{"compound": "chalcopyrite CuInSe2", "space_group": "I-42d", "method": "HSE06+D3", "magnetic moment [μ_B/atom]": 0.00}
{"compound": "Gd₂Zn₁₇", "space_group": "R-3m", "method": "r2SCAN", "magnetic moment [μ_B/atom]": 0.00}
{"compound": "BaSnGe3O9", "space_group": "P-6c2", "method": "r2SCAN", "magnetic moment [μ_B/atom]": 0.00}
{"compound": "Ti₃NbAl₂", "space_group": "P-3m1", "method": "r2SCAN", "remark": "the magnetic order is undecided", "magnetic moment [μ_B/atom]": 0.02}